First-principles data

Pd3CaSi2 [Imm2], Ta at the Ca position (site 2 of 2), substitution level 1/6 by PBEsol => density of electronic states g(E) within roughly 0.4 eV on either side of the Fermi level 0.452 states/eV per atom
Zn3Cu2Au3 [P-62m], Pd at the Au position, substitution level 1/9 by r2SCAN => density of electronic states g(E) within roughly 0.4 eV on either side of the Fermi level 0.296 states/eV per atom
VPd3 [Pm-3m] by HSEsol (remark: not the ground state) => density of electronic states g(E) within roughly 0.4 eV on either side of the Fermi level 0.486 states/eV per atom, near-EF spin polarization 19.11 %, largest local spin magnetic moment μ_spin 2.033 μ_B
Ga6PSb5 [Pm] by GAM => density of electronic states g(E) within roughly 0.4 eV on either side of the Fermi level 0.066 states/eV per atom
TiPt8 [I4/mmm] by MS-PBEl => density of electronic states g(E) within roughly 0.4 eV on either side of the Fermi level 0.818 states/eV per atom
TiHf2Te6, neutral Hf-site vacancy in a sheet, 27-atom supercell by PBEsol (remark: doubtful) => density of electronic states g(E) within roughly 0.4 eV on either side of the Fermi level 0.450 states/eV per atom
InPdRhY [F-43m], Au at the Rh position, substitution level 1/8 by HSE06 => density of electronic states g(E) within roughly 0.4 eV on either side of the Fermi level 0.507 states/eV per atom
Hf2Sc2N3 [P-1], neutral Hf-site vacancy, 28-atom supercell by BLYP => density of electronic states g(E) within roughly 0.4 eV on either side of the Fermi level 0.354 states/eV per atom
HfZr3Se4Te4 [Cm] by r2SCAN+SOC => density of electronic states g(E) within roughly 0.4 eV on either side of the Fermi level 0.192 states/eV per atom
NbTaC2 [P4/nmm], neutral Ta-site vacancy, 32-atom supercell by HSE06 => density of electronic states g(E) within roughly 0.4 eV on either side of the Fermi level 0.260 states/eV per atom
NbMo2VSe8 [P-6m2], neutral Se-site vacancy (site 1 of 4), 36-atom supercell by rVV10 => density of electronic states g(E) within roughly 0.4 eV on either side of the Fermi level 0.421 states/eV per atom, near-EF spin polarization -10.68 %, total spin moment per cell 2.82 μ_B, largest local spin magnetic moment μ_spin 0.942 μ_B
Pd4Zr2HfAs4 [P1], neutral As antisite on the Zr site (15-fold site), 33-atom supercell by PBEsol => density of electronic states g(E) within roughly 0.4 eV on either side of the Fermi level 0.289 states/eV per atom
MnSe [P4/nmm], Sb at the Mn position, substitution level 1/16 by r2SCAN+rVV10 => density of electronic states g(E) within roughly 0.4 eV on either side of the Fermi level 0.094 states/eV per atom, near-EF spin polarization -83.82 %, total spin moment per cell 4 μ_B, largest local spin magnetic moment μ_spin 4.105 μ_B
Ba2VS4 [P21/m], neutral S vacancy (site 1 of 3), 28-atom cell by r2SCAN+D3(BJ)-ATM => density of electronic states g(E) within roughly 0.4 eV on either side of the Fermi level 0.277 states/eV per atom, near-EF spin polarization 99.87 %, total spin moment per cell 6 μ_B, largest local spin magnetic moment μ_spin 1.683 μ_B
CoRuMoTi3 [P4mm] by PBEsol => density of electronic states g(E) within roughly 0.4 eV on either side of the Fermi level 0.789 states/eV per atom
Sr3NbAl2O9 [P-3m1], neutral Nb-on-Al antisite, 45-atom cell by PBEsol => density of electronic states g(E) within roughly 0.4 eV on either side of the Fermi level 0.244 states/eV per atom